DFT results

zinc monoselenide (ZnSe), hydrogen interstitial, charge state +1, free-carrier scattering neglected, defect concentration 1 × 10²⁰ cm⁻³, T = 300 K, RTA | PBEsol (partly with r²SCAN force constants) + T-matrix and Boltzmann transport (remark: the same calculation in r2SCAN missed its lab check on dopants that give free carriers; the defect's scattering is probably a little low; rough, as an atom is too loosely held to be harmonic) | phonon frequency at 50% cumulative lattice thermal conductivity 1.5 THz | MFP at the 50% point of the phonon thermal conductivity accumulation function 57 nm